Computed values

At the optB88-vdW//rev-vdW-DF2 level, C–B bond scission in BC* to give C* and B* on Ru(101̄5) (remark: the same calculation in rev-vdW-DF2 missed its lab check) shows an activation barrier relative to the adsorbed reactant of 1.11 eV.
At the optB88-vdW//rev-vdW-DF2 level, the surface reaction POF₃(a) → PF₃(a) + O(a) on Ir(111) at a pre-existing PF₃ coverage of 2.9 nm⁻² (surface cell area 1.03 nm²) (remark: the same calculation in rev-vdW-DF2 missed its lab check on clean surfaces' barriers) shows an activation barrier relative to the adsorbed reactant of 0.04 eV, a reverse Ea relative to isolated adsorbed products of 0.74 eV and a ΔΔE_TS (covered − clean, each vs. gas phase) of -0.14 eV.
According to RPBE//rev-vdW-DF2, *SiFI₂ → *SiFI + *I on the Ni/Si-terminated NiSi(111) facet has an activation barrier relative to the adsorbed reactant of 0.13 eV.
At the r2SCAN+rVV10//rev-vdW-DF2 level, 1,3-CHD* → cyclo[CH₂CHCHCHCHCH]* + H* on the W(110) surface (chd: 1,3-cyclohexadiene) (remark: the same calculation in rev-vdW-DF2 missed its lab check) shows an activation barrier relative to the adsorbed reactant of 0.26 eV and an Ea,app (from the gas-phase reactant) of -2.94 eV.
According to rev-vdW-DF2, the dissociation of adsorbed MoCl₄ into adsorbed MoCl₃ and Cl on Zn-precovered Mo(110) (14.3 Zn atoms per nm²) (surface cell area 1.12 nm²) (remark: this method missed its lab check on clean surfaces' barriers) has an activation barrier relative to the adsorbed reactant of 0.57 eV, an Ea,app (from the gas-phase reactant) of -1.53 eV and a ΔΔE_TS (covered − clean, each vs. gas phase) of 4.04 eV.
At the RPBE//rev-vdW-DF2 level, H atom transfer from adsorbed SiH₃N(CH₃)₂ to the Si-terminated C54-TiSi₂(111) surface, leaving SiH₂N(CH₃)₂* shows an activation barrier relative to the adsorbed reactant of 0.01 eV and an Ea,app (from the gas-phase reactant) of 0.00 eV.
According to RPBE//rev-vdW-DF2, the reaction Al(C2H5)* → Al* + C2H5* on Al-terminated γ-TiAl(110) has an activation barrier relative to the adsorbed reactant of 1.31 eV.
According to r2SCAN+rVV10//rev-vdW-DF2, c-[C(CH₃)(O)CHCHCHCH]* → CH₃C(O)CHCHCHCH* on Rh(211) (remark: the same calculation in rev-vdW-DF2 missed its lab check; the slab's lower magnetic state isn't used) has an activation barrier relative to the adsorbed reactant of 0.77 eV.
At the r2SCAN+rVV10//rev-vdW-DF2 level, the reaction Ni(EtCp)2* → Ni(cyclo[C(CHCH3)CHCHCHCH])(EtCp)* + H* on Ni-terminated δ-Ni2Si(100) (axes b < a < c) precovered with 22.9 Ni per nm² (1.57 nm² cell) (remark: the same calculation in rev-vdW-DF2 missed its lab check on clean surfaces' barriers; may include the slab's own magnetism) shows an activation barrier relative to the adsorbed reactant of 0.35 eV, an Ea,app (from the gas-phase reactant) of -1.93 eV and a ΔΔE_TS (covered − clean, each vs. gas phase) of -0.54 eV.
According to RPBE//rev-vdW-DF2, the reaction AlI2* → AlI* + I* on Al/Sc-terminated Al3Sc(111) (remark: the top lies below the separated reactants or products) has an activation barrier relative to the adsorbed reactant of -0.06 eV.
At the optB88-vdW//rev-vdW-DF2 level, the reaction Pt(CH3)2(cod)* → Pt(cyclo[CH2CH2CHCHCH2CHCHCH])(CH3)2* + H* on Si-terminated PtSi(011) (axes b < a < c) (cod: 1,5-cyclooctadiene) (remark: the same calculation in rev-vdW-DF2 missed its lab check; it probably has a faster way to split) shows an activation barrier relative to the adsorbed reactant of 1.43 eV and an Ea,app (from the gas-phase reactant) of -0.70 eV.